DFT results

Ta substituting for Si at the (211) twin boundary in C11b WSi2 (substituting on the most compressed Si site, one solute atom per 0.85 nm²) was studied in r2SCAN (remark: not checked against measurements), where its segregation energy relative to a substitutional site in bulk WSi2 (negative = favorable segregation) equals -0.92 eV.